First-principles data

We ran r²SCAN+rVV10 on the reaction Ge-S + NH3 → Ge-NH2 + H-S of one molecule with one Ge-S bond in GeS₂ (amorphous) (precursor state, intact molecule beside a representative 2.23 Å bond in a 109° Ge–S–Ge bridge, target Ge bound to 4 S, departing S to 2 Ge) (remark: a learned potential made the glass) and found that its distance between the attacked Ge and the leaving S is 2.38 Å, its distance between the attacked Ge and the N of the molecule is 2.05 Å, its N(molecule)–H(transferred) distance is 1.02 Å and its internuclear distance r from the migrating H to the leaving-group S is 2.61 Å.